Computed values

Ba2Au3Si [Pmm2], Zn substituting for Au (next to 2 Si), 1 in 12 by HSE06 → density of states N(E) averaged over approximately EF ± 0.4 eV 0.440 states/eV per atom
tetragonal Ag₄Lu [I4/m], (110) slab, film thickness 9.4 Å by r²SCAN → average nearest-neighbor distance ⟨dNN⟩ 2.893 Å, film thickness measured between the outermost atomic centers 8.391 Å, shortest interatomic distance 2.876 Å
monoclinic BiSb₃S₂Se₄ [Pm] by HSE06+D3(BJ) (remark: doubtful: the gap is so narrow that the bands may be inverted) → hole effective mass (harmonic mean over directions) 0.102 mₑ
hexagonal ZnLaSi [P6₃/mmc], neutral lanthanum vacancy defect (site 2 of 2), 36 atoms/cell by HSE06 → density of states N(E) averaged over approximately EF ± 0.4 eV 0.448 states/eV per atom
monoclinic AgCuAu₂S₈ [P2] by TPSS → calculated E_gap 0.40 eV
hexagonal LiCl [P6₃/mmc], (10-10) slab, film thickness 12.3 Å by HSE06 → calculated E_gap 6.96 eV; vs experimental value: bulk LiCl (NaCl structure, Fm-3m): band gap 9.4 eV
tetragonal WTa₅ [P4/mmm], (110) slab, film thickness 9.2 Å by r²SCAN → calculated E_gap 0.00 eV
ordered W₀.₅Mo₀.₅SeTe, neutral tellurium vacancy defect in a sheet, 36 atoms/cell by PBEsol (remark: doubtful) → IP 5.04 eV